Computed values

According to DFT (r2SCAN), rhombohedral C7Si (R3m, #160) has a lowest Γ-point phonon frequency excluding acoustic modes (imaginary reported as negative) of 263.0 1/cm.
At the DFT (r2SCAN) level, ScInW2N6 (Pm) (-1% biaxial strain in the (100) plane) shows a lowest Γ-point phonon frequency excluding acoustic modes (imaginary reported as negative) of 57.85 1/cm.
At the PET-OMAD-S (machine-learned potential) level, orthorhombic Cd2MgS2Te (Imm2, #44) shows a lowest Γ-point phonon frequency excluding acoustic modes (imaginary reported as negative) of 42.82 1/cm, an average lattice thermal conductivity at 300 K of 4.972 W/m·K and a mean phonon thermal conductivity κph at 300 K, excluding phonon-isotope scattering of 5.101 W/m·K.
At the optB88-vdW level, rhombohedral LuH2Br (R-3m, #166) shows a lowest Γ-point phonon frequency excluding acoustic modes (imaginary reported as negative) of 72.56 1/cm.
According to DFT-PBEsol, rhombohedral EuOH (R-3m, #166) has a lowest Γ-point phonon frequency excluding acoustic modes (imaginary reported as negative) of 99.57 1/cm.
At the MACE-MPA-0 (machine-learned potential) level, Sc2Co2MnCuGe4 (C222) shows a lowest Γ-point phonon frequency excluding acoustic modes (imaginary reported as negative) of 71.21 1/cm.
According to DFT (r2SCAN), orthorhombic sodium copper arsenide Na2CuAs (Cmcm, #63) (ε = +2% along [001], all other strain components zero) has a lowest Γ-point phonon frequency excluding acoustic modes (imaginary reported as negative) of 91.17 1/cm.
According to DFT (r2SCAN), trigonal SrMg2P2O8 (P-3, #147) has a lowest Γ-point phonon frequency excluding acoustic modes (imaginary reported as negative) of 83.84 1/cm, an average lattice thermal conductivity at 300 K of 2.106 W/m·K, a κL perpendicular to c at 300 K of 2.153 W/m·K, a lattice thermal conductivity κL along c at 300 K of 2.011 W/m·K and a mean phonon thermal conductivity κph at 300 K, excluding phonon-isotope scattering of 2.109 W/m·K.
At the DFT (r2SCAN) level, CdMgSSe (P3m1) shows a lowest Γ-point phonon frequency excluding acoustic modes (imaginary reported as negative) of 27.03 1/cm, an average ε∞ of 4.783, a zero-frequency electronic refractive index (directional average) of 2.187 and a birefringence n∥ − n⊥ relative to the optic axis of 0.016.
At the DFT-PBEsol level, roquesite (copper indium sulfide) (under biaxial strain of +3% in the (001) plane) shows a lowest Γ-point phonon frequency excluding acoustic modes (imaginary reported as negative) of 72.13 1/cm.
According to CHGNet 0.3.0 (machine-learned potential), D022 TaPd3 (I4/mmm, #139) (under biaxial strain of +3% in the (001) plane) has a lowest Γ-point phonon frequency excluding acoustic modes (imaginary reported as negative) of 60.93 1/cm.
According to bond-order (force field), hexagonal zinc telluride (P6422, #181) (+4.5% shear deformation between [0001] and [1-100]) (remark: doubtful: it relaxed to a cell whose proportions differ from the given one's by over 8%) has a lowest Γ-point phonon frequency excluding acoustic modes (imaginary reported as negative) of 33.71 1/cm.